Computed values

Mobile electrons in Cs2Te2 in Pbam was studied in r²SCAN + spin-orbit coupling (remark: The undoped crystal's own electrons and holes change the coefficient by 10 μV/K or more up to 10¹⁸ per cm³ at 900 K, and the second set's often at heavier doping and lower temperature too. Those values hang on the gap, and on giving electrons and holes the same relaxation time. r2SCAN usually makes a gap too narrow. HSE06 gives these bands a gap of 1.74 eV), where its 900 K Seebeck coefficient when doped to 1e+18 carriers per cubic centimeter equals -700 uV/K, its 900 K Seebeck coefficient when doped to 1e+19 carriers per cubic centimeter equals -543 uV/K, its 900 K Seebeck coefficient when doped to 1e+20 carriers per cubic centimeter equals -346 uV/K and its 900 K Seebeck coefficient when doped to 1e+21 carriers per cubic centimeter equals -156 uV/K.
Mobile electrons in Lu2O4Sr in Pnma was studied in HSE06 + spin-orbit coupling, where its 900 K Seebeck coefficient when doped to 1e+18 carriers per cubic centimeter equals -595 uV/K, its 900 K Seebeck coefficient when doped to 1e+19 carriers per cubic centimeter equals -398 uV/K, its 900 K Seebeck coefficient when doped to 1e+20 carriers per cubic centimeter equals -208 uV/K and its 900 K Seebeck coefficient when doped to 1e+21 carriers per cubic centimeter equals -63 uV/K.
Within r²SCAN + spin-orbit coupling, holes in the valence band of F6KRb2Y in P2_1/c (remark: The holes are so heavy that they may hop rather than move in bands, which the calculation assumes) is found to have a 900 K Seebeck coefficient when doped to 1e+18 carriers per cubic centimeter of 962 uV/K, a 900 K Seebeck coefficient when doped to 1e+19 carriers per cubic centimeter of 764 uV/K, a 900 K Seebeck coefficient when doped to 1e+20 carriers per cubic centimeter of 566 uV/K and a 900 K Seebeck coefficient when doped to 1e+21 carriers per cubic centimeter of 368 uV/K.
Mobile electrons in Rh2O3(II)-type Ga2O3 was studied in r²SCAN + spin-orbit coupling, where its 900 K Seebeck coefficient when doped to 1e+18 carriers per cubic centimeter equals -454 uV/K, its 900 K Seebeck coefficient when doped to 1e+19 carriers per cubic centimeter equals -260 uV/K and its 900 K Seebeck coefficient when doped to 1e+20 carriers per cubic centimeter equals -99 uV/K.
Mobile electrons in Ge3SSe2 in C2/m was studied in r²SCAN + spin-orbit coupling (remark: The undoped crystal's own electrons and holes change the coefficient by 10 μV/K or more up to 10¹⁹ per cm³ at 300 K, up to 10¹⁹ at 600 K and up to 10²⁰ at 900 K, and the second set's often at heavier doping and lower temperature too. Those values, of which some even have their sign reversed, hang on the gap, and on giving electrons and holes the same relaxation time. r2SCAN can close a real gap. HSE06 gives these bands a gap of 0.15 eV), where its 900 K Seebeck coefficient when doped to 1e+18 carriers per cubic centimeter equals 38 uV/K, its 900 K Seebeck coefficient when doped to 1e+19 carriers per cubic centimeter equals -12 uV/K, its 900 K Seebeck coefficient when doped to 1e+20 carriers per cubic centimeter equals -206 uV/K and its 900 K Seebeck coefficient when doped to 1e+21 carriers per cubic centimeter equals -126 uV/K.
Mobile electrons in O6SrV2 in Pnma was studied in r²SCAN + spin-orbit coupling (remark: The electrons are so heavy that they may hop rather than move in bands, which the calculation assumes), where its 900 K Seebeck coefficient when doped to 1e+18 carriers per cubic centimeter equals -888 uV/K, its 900 K Seebeck coefficient when doped to 1e+19 carriers per cubic centimeter equals -690 uV/K, its 900 K Seebeck coefficient when doped to 1e+20 carriers per cubic centimeter equals -491 uV/K and its 900 K Seebeck coefficient when doped to 1e+21 carriers per cubic centimeter equals -290 uV/K.
Holes in the valence band of AlO3Sc in R-3 was studied in HSE06 + spin-orbit coupling, where its 900 K Seebeck coefficient when doped to 1e+18 carriers per cubic centimeter equals 909 uV/K, its 900 K Seebeck coefficient when doped to 1e+19 carriers per cubic centimeter equals 710 uV/K, its 900 K Seebeck coefficient when doped to 1e+20 carriers per cubic centimeter equals 512 uV/K and its 900 K Seebeck coefficient when doped to 1e+21 carriers per cubic centimeter equals 314 uV/K.
Holes in the valence band of AuF4Li in C2/c was studied in HSE06 + spin-orbit coupling (remark: The holes are so heavy that they may hop rather than move in bands, which the calculation assumes), where its 900 K Seebeck coefficient when doped to 1e+18 carriers per cubic centimeter equals 852 uV/K, its 900 K Seebeck coefficient when doped to 1e+19 carriers per cubic centimeter equals 654 uV/K, its 900 K Seebeck coefficient when doped to 1e+20 carriers per cubic centimeter equals 455 uV/K and its 900 K Seebeck coefficient when doped to 1e+21 carriers per cubic centimeter equals 256 uV/K.
Within r²SCAN + spin-orbit coupling, holes in the valence band of Al2B2BaO7 in R32 (remark: The holes are so heavy that they may hop rather than move in bands, which the calculation assumes) is found to have a 900 K Seebeck coefficient when doped to 1e+18 carriers per cubic centimeter of 873 uV/K, a 900 K Seebeck coefficient when doped to 1e+19 carriers per cubic centimeter of 675 uV/K, a 900 K Seebeck coefficient when doped to 1e+20 carriers per cubic centimeter of 476 uV/K and a 900 K Seebeck coefficient when doped to 1e+21 carriers per cubic centimeter of 278 uV/K.
Within r²SCAN + spin-orbit coupling, electrons in Ca2PtO4 in Cmmm is found to have a 900 K Seebeck coefficient when doped to 1e+18 carriers per cubic centimeter of -808 uV/K, a 900 K Seebeck coefficient when doped to 1e+19 carriers per cubic centimeter of -610 uV/K, a 900 K Seebeck coefficient when doped to 1e+20 carriers per cubic centimeter of -412 uV/K and a 900 K Seebeck coefficient when doped to 1e+21 carriers per cubic centimeter of -218 uV/K.
Within r²SCAN + spin-orbit coupling, mobile electrons in Ba2N3V in Cmce is found to have a 900 K Seebeck coefficient when doped to 1e+18 carriers per cubic centimeter of -674 uV/K, a 900 K Seebeck coefficient when doped to 1e+19 carriers per cubic centimeter of -476 uV/K, a 900 K Seebeck coefficient when doped to 1e+20 carriers per cubic centimeter of -283 uV/K and a 900 K Seebeck coefficient when doped to 1e+21 carriers per cubic centimeter of -121 uV/K.
Holes in the valence band of AgBiSSe in P6_3mc was studied in r²SCAN + spin-orbit coupling (remark: The undoped crystal's own electrons and holes change the coefficient by 10 μV/K or more up to 10¹⁹ per cm³ at 600 K and up to 10²⁰ at 900 K, and the second set's often at heavier doping and lower temperature too. Those values, of which some even have their sign reversed, hang on the gap, and on giving electrons and holes the same relaxation time. r2SCAN usually makes a gap too narrow. HSE06 gives these bands a gap of 0.85 eV), where its 900 K Seebeck coefficient when doped to 1e+18 carriers per cubic centimeter equals -185 uV/K, its 900 K Seebeck coefficient when doped to 1e+19 carriers per cubic centimeter equals 117 uV/K, its 900 K Seebeck coefficient when doped to 1e+20 carriers per cubic centimeter equals 410 uV/K and its 900 K Seebeck coefficient when doped to 1e+21 carriers per cubic centimeter equals 225 uV/K.